Computed values

With MACE-MPA-0 (machine-learned potential), we obtain for MnRhZn6 (space group No. 225) an isotropic shear modulus μ (Hill approximation) of 46.15 GPa, an aggregate Young's modulus Y (VRH) of 121.7 GPa, a C11 of 146.1 GPa, a C12 of 94.68 GPa, a C44 of 68.26 GPa and a VRH Poisson's ratio of 0.319.